Computed values

monoclinic W₅Ni₂Rh₃Ir₆ [Pm], (010) face, spin polarisation off by r2SCAN -> specific surface energy 2.74 J m⁻²
rhombohedral W₂O₇ [R3], (112̄0) face by r2SCAN (remark: may be polar) -> specific surface energy 0.77 J m⁻²
Mg7VO8 [Fm-3m], (210) surface by r2SCAN (remark: may be polar) -> specific surface energy 1.84 J m⁻²
TiVO4(OH) [P-1], (01-2) surface by r2SCAN+U+rVV10 -> specific surface energy 0.86 J m⁻²
orthorhombic NaSc₇V₇O₂₈(ClO₄) [Fmm2], (110) face by r2SCAN -> specific surface energy 2.22 J m⁻²
YSnSb4Te4 [R-3m], (0001) surface by r2SCAN -> specific surface energy 0.03 J m⁻²
cubic ScMo₃ [Fm3̄m], (111) face by r2SCAN -> specific surface energy 2.30 J m⁻²
Dy3Rh4Ge13 [Pm-3n], (210) surface by r2SCAN -> specific surface energy 1.04 J m⁻²
monoclinic nickel trialuminide [C2/m], (001) face, spin polarisation off by r2SCAN -> specific surface energy 1.21 J m⁻²
orthorhombic IrSn₃ [Cmce], (111) face by r2SCAN -> specific surface energy 0.80 J m⁻²
cubic LuSc₂WRu₄ [Fd3̄m], (211) face by r2SCAN -> specific surface energy 2.44 J m⁻²
monoclinic RbTlTi₂O₅ [Cm], (110) face by r2SCAN -> specific surface energy 0.52 J m⁻²
monoclinic Zr₈C₂N [C2/m], (311̄) face by r2SCAN+rVV10 -> specific surface energy 2.17 J m⁻²
tetragonal La₂PtSb₂ [I4̄2d], (100) face by r2SCAN+rVV10 -> specific surface energy 0.88 J m⁻²
ThGeO4 [P21/c], (010) surface by r2SCAN -> specific surface energy 0.84 J m⁻²
tetragonal SrMg₂Al₂N₄ [P4/m], (130) face by r2SCAN -> specific surface energy 1.51 J m⁻²
monoclinic iron(II) oxide [C2/c], (101̄) face by r2SCAN -> specific surface energy 0.36 J m⁻²
L12 Pt3Pb [Pm-3m], (211) surface by r2SCAN -> specific surface energy 1.20 J m⁻²
tetragonal LiSiBO₄ [I4̄], (100) face by r2SCAN -> specific surface energy 1.19 J m⁻²
V3Be2Si [Cmcm], (112) surface by r2SCAN -> specific surface energy 2.88 J m⁻²
La2BiO2 [Cmce], (310) surface by r2SCAN -> specific surface energy 0.80 J m⁻²
tetragonal Lu₂O(CO₃)₂ [P4₂/m], (111) face by r2SCAN+rVV10 -> specific surface energy 0.57 J m⁻²
tetragonal MgGa₂SnAs₄ [I4̄2m], (001) face by r2SCAN+rVV10 -> specific surface energy 0.92 J m⁻²
alpha-TeO2 [P41212], (101) surface by r2SCAN+rVV10 -> specific surface energy 0.52 J m⁻²
HfRu2In2 [I4/mmm], (001) surface by r2SCAN -> specific surface energy 0.68 J m⁻²
Pb2Gd2O7 [Fd-3m], (111) surface by r2SCAN (remark: may be polar) -> specific surface energy 1.03 J m⁻²
cubic Mg₃HgS₄ [P4̄3m], (110) face by r2SCAN -> specific surface energy 0.56 J m⁻²
hexagonal Ba₃AgRu₂O₉ [P6₃/mmc], (101̄1) face by r2SCAN -> specific surface energy 0.71 J m⁻²
monoclinic Nb₂WO₈ [P2₁/m], (110) face by r2SCAN+rVV10 -> specific surface energy 0.88 J m⁻²
monoclinic BeSnAsP [Cc], (021) face by r2SCAN -> specific surface energy 0.94 J m⁻²
orthorhombic Au₅Zn [Cmmm], (010) face by r2SCAN -> specific surface energy 0.97 J m⁻²
monoclinic NaNbS₆ [Cc], (110) face by r2SCAN+rVV10 -> specific surface energy 0.25 J m⁻²